DFT results

amorphous In-Ga-O with In:Ga = 1:1, metal with a share of the trapped electrons at interstitial H (charge -1; with two electrons trapped on metals)
functional: r²SCAN
remark: such values missed their lab check; a learned potential made the glass; some sites may ionize in a larger cell; most sites include a lasting rearrangement of the glass; most sites are probably less stable than at charge +1
average absolute value of e²qQ/h (C_Q) for ⁷¹Ga at 11 such sites occupied by gallium: 18.2 MHz
minimum absolute ⁷¹Ga quadrupolar coupling constant C_Q among 11 sites where that atom is Ga: 8.5 MHz
magnitude of the strongest ⁷¹Ga NMR quadrupolar coupling C_Q among 11 such Ga sites: 29.5 MHz
1σ site-to-site scatter of the unsigned ⁷¹Ga quadrupole coupling C_Q (e²qQ/h) for 11 sites where the atom in question is Ga: 6.3 MHz